At the LAK on r2SCAN geometries level, an H atom (of a hydroxyl; nearest O at 1.022 and 1.48 Å; its O has Zn at 2.14 Å (which has 4 O), In at 2.19 Å (5 O), In at 2.23 Å (6 O)) at interstitial H (charge -1; as a hydroxyl; nearest metals Zn at 2.5 Å, In at 2.6 Å, In at 2.7 Å, Zn at 2.8 Å and In at 2.8 Å) in amorphous In-Zn oxide (In:Zn = 1:1) (remark: such values missed their lab check, which had only other elements; a learned potential made the glass; it may ionize in a larger cell; metals trap two of the electrons, and in HSE06 such forms are almost never as stable as charge +1; includes a lasting rearrangement of the glass) shows a C_Q(²H) of 0.135 MHz and an electric field gradient asymmetry parameter of 0.04.

According to r2SCAN, an O atom (bonded to 1 In, 1 Ga and 2 Zn; 3.96 Å from the defect) at interstitial H (charge +1; as a hydroxyl; nearest metals Ga at 2.3 Å, In at 2.5 Å, Ga at 2.5 Å, Zn at 2.6 Å and Ga at 2.7 Å) in a-InGaZnO₄ obtained at a quenching rate of 270 K ps⁻¹ (remark: such values missed their lab check; a learned potential made the glass) has an oxygen-17 quadrupolar coupling C_Q of 1.50 MHz and an electric field gradient asymmetry parameter of 0.51.

According to RPBE on rescaled PBEsol geometries, the [010]-oriented step edge on the (100) face of Rh (metallic rhodium) in No. 225 (single-layer height, without reconstruction) (remark: not checked against measurements; not resolved from the numerical error) has a prefactor A of the repulsive energy per unit length A/w² between steps a distance w apart of 77 meV Å.

According to r2SCAN, decohesion between adjacent (100) planes in SrTiO₃ (strontium titanium oxide) in No. 221 (cubic perovskite structure, cut between atomic planes 1.95 Å apart, with Sr and O outermost on one side and Ti and O on the other) (remark: not checked against measurements; in r2SCAN the structure is unstable, or nearly so, even before it's strained) has a theoretical cohesive strength for rigid-block separation of 21.0 GPa and an opening δ at σ_max of 0.45 Å.

According to r2SCAN-D4//ωB97X-D3(BJ), the gas-phase dissociation Rh(acac)3 → Rh(acac)2 + acac (acac: acetylacetonato) (remark: not checked against measurements) has a bond dissociation energy (BDE) at 0 K of 3.23 eV.

According to r2SCAN, a Zn atom (bonded to 3 O and 1 H; to 4 O without the defect; 1.72 Å from the defect) at an O vacancy holding one H (charge -1; as H on metal; the missing O was bonded to 1 In and 2 Zn; nearest metals Zn at 1.9 Å, Zn at 1.9 Å, In at 2.5 Å, Zn at 3.0 Å and Ga at 3.1 Å) in amorphous 1:1:4 indium-gallium-zinc oxide (remark: such values missed their lab check; a learned potential made the glass; metals trap two of the electrons, and in HSE06 such forms are almost never as stable as charge +1; includes a lasting rearrangement of the glass; the sign means little, as η is near 1) has a ⁶⁷Zn NMR quadrupolar coupling parameter C_Q of 14.8 MHz and an electric field gradient asymmetry parameter of 0.96.

At the r2SCAN+rVV10 level, hydroxylated monoclinic ZrO₂(1̄11), with 4.5 bridging OH per nm², after replacing 3.0 OH per nm² by Br (1.33 nm² supercell) shows an E_HOMO of the slab (vs. vacuum level) of -6.88 eV and a conduction band edge position of the slab vs. vacuum of -3.38 eV.

At the HSE06 ΔSCF level, a Si atom (bonded to 2 O at 1.60 to 1.62 Å, 1 N at 1.72 Å and 1 Si at 2.39 Å; bonded to the added N; 0.6 Å into the Si from the interface) at a regular Si-Si bond with added H and NH2 (charge 0; 0.4 Å into the Si from the interface) in a stack of (001)Si/SiO₂ structure (model no. 2) (remark: atoms' shifts narrowly missed their lab check; one small model of the interface; the frozen core made Si's shifts 12% too large in test molecules) shows a Si 2p CLS vs. the average BE inside defect-free Si of 2.09 eV.

According to LDA, TiO₂:Al (rutile, 2 Al_Ti + 1 V_O in 8 f.u.) (lowest-energy configuration found, (110) film under +1% biaxial strain, space group Cm, ideal rutile axes with a ≤ b) (remark: the same calculation in PBEsol on the r2SCAN+rVV10 structure missed its lab check) has an aa component of the electronic dielectric tensor of 5.70, a b-axis optical permittivity of 5.70 and a high-frequency relative permittivity parallel to the c axis of 6.61.

At the r2SCAN+rVV10//rev-vdW-DF2 level, the N(CH₃)₂ adsorbate on Ru(0001) (remark: the same calculation in rev-vdW-DF2 missed its lab check) shows a reaction energy to form it from the gases CH₄, NH₃ and H₂ of 0.95 eV.

At the r2SCAN+rVV10 level, a rutile cell of 8 TiO₂ formula units with 1 Ti replaced with Al and 1 H inserted interstitially (most stable candidate in the search, (110) layer of P1 symmetry locked in plane to the IrO₂ lattice) (remark: not checked against measurements) shows an effective coordination number of Ti of 5.1, a maximum deviation of titanium from its ideal crystallographic position of 0.28 Å, a maximum deviation of oxygen from its ideal crystallographic position of 0.22 Å, a mean bond distance around H of 0.981 Å, a min. H bond length of 0.981 Å and an effective coordination number of H of 1.

At the HSE06 level, P on O's site in alpha-SnO in P4/nmm (with the pure elements as reservoirs) (remark: an unsure finite-size correction; not checked against measurements) shows a formation energy with the Fermi level at midgap of 4.53 eV, a favored charge state for the Fermi level at the gap center of -1 e and an energy of formation for net charge -1 with the electron chemical potential at the VBM of 4.70 eV.